Calculations on a (001)-cut slab of FeCo (slab thickness ca. 8 Å, Miller indices {110} in the underlying cubic lattice, Ru substitution at the outermost Fe positions) with PBEsol yield a net moment of 0.93 μB per atom.
With PBE, we obtain for Ti$_{2}$HfN$_{3}$ [#155] a net moment of 0.19 μB per atom.